Computed values

We ran r2SCAN+D3(BJ) on Mo2ReS4Se2 [Cm] (at 2 GPa) and found that its maximum distance from Mo to its first-shell neighbors is 2.522 Å and its volumetric change is -4.264 %.

We ran r²SCAN on TaMoRuCo4Rh [Amm2] (-1.5% uniaxial strain along [100]) and found that its maximum distance from Mo to its first-shell neighbors is 2.713 Å and its ⟨ε_⊥⟩ is 0.390 %.

We ran GGA-PBEsol on Mo2Co5Rh [Amm2] (+3% biaxial strain in the (010) plane) and found that its maximum distance from Mo to its first-shell neighbors is 2.694 Å and its out-of-plane strain ε_⊥ for the (010) orientation is -1.931 %.

We ran r²SCAN on Mo2IrPt5 [Amm2] (-1% biaxial strain in the (001) plane) and found that its maximum distance from Mo to its first-shell neighbors is 2.792 Å and its out-of-plane strain ε_⊥ for the (001) orientation is 0.920 %.

When Zn2MoO4 [C2/c] (+2.4% uniaxial strain along [010]) is calculated with r²SCAN, the maximum distance from Mo to its first-shell neighbors is 1.879 Å and the ⟨ε_⊥⟩ is -0.441 %.

When Nb10Mo [C2/m] (at 8 GPa) is calculated with r²SCAN, the maximum distance from Mo to its first-shell neighbors is 2.809 Å and the volumetric change is -3.993 %.

We ran r²SCAN on AlMo5 [Cmmm] (+0.75% biaxial strain in the (010) plane) and found that its maximum distance from Mo to its first-shell neighbors is 3.259 Å and its out-of-plane strain ε_⊥ for the (010) orientation is -0.711 %.

We ran r2SCAN+rVV10 on MoO3 [Cmcm] (-1% uniaxial strain along [010]) and found that its maximum distance from Mo to its first-shell neighbors is 1.669 Å and its ⟨ε_⊥⟩ is 0.069 %.

We ran r²SCAN on Y5Mo2O12 [C2/m] (-1.5% uniaxial strain along [100]) and found that its maximum distance from Mo to its first-shell neighbors is 2.124 Å and its ⟨ε_⊥⟩ is 0.460 %.

When MoCo5 [Cmmm] is calculated with r²SCAN, the maximum distance from Mo to its first-shell neighbors is 2.582 Å.

We ran r²SCAN on MoNbAs3 [C2/m] (-0.8% biaxial strain in the (100) plane) and found that its maximum distance from Mo to its first-shell neighbors is 2.623 Å and its out-of-plane strain ε_⊥ for the (100) orientation is 0.367 %.

When Mg3MoN4 [Pmn21] (-0.75% biaxial strain in the (010) plane) is calculated with HSE06, the maximum distance from Mo to its first-shell neighbors is 1.857 Å and the out-of-plane strain ε_⊥ for the (010) orientation is 0.650 %.

When V2MoO8 [C2/m] (at 6 GPa) is calculated with r²SCAN, the maximum distance from Mo to its first-shell neighbors is 1.901 Å and the volumetric change is -3.231 %.

When MoSe2 [C2/m] (+2.25% biaxial strain in the (100) plane) is calculated with r2SCAN+rVV10, the maximum distance from Mo to its first-shell neighbors is 2.850 Å and the out-of-plane strain ε_⊥ for the (100) orientation is -3.879 %.

We ran r²SCAN on La2Mo4O15 [P21/c] (-0.5% biaxial strain in the (001) plane) and found that its maximum distance from Mo to its first-shell neighbors is 1.822 Å and its out-of-plane strain ε_⊥ for the (001) orientation is 0.440 %.

We ran r²SCAN on ordered TaMo0.5W0.5SiC3 [Cm] (-1.2% biaxial strain in the (001) plane) and found that its maximum distance from Mo to its first-shell neighbors is 2.119 Å and its out-of-plane strain ε_⊥ for the (001) orientation is 1.087 %.